Calculated properties

Calculations on Ga10O20Sr3Ti in C2/m with r²SCAN yield a bulk modulus B of 107 GPa.

With r²SCAN, we obtain for BaN7Si4Y in P63mc a bulk modulus B of 182 GPa.

With r²SCAN, we obtain for O2SrZn in Pnma a bulk modulus B of 103 GPa.

Calculations on Ba7Ir12B12 in R-3m with r²SCAN yield a bulk modulus B of 115 GPa.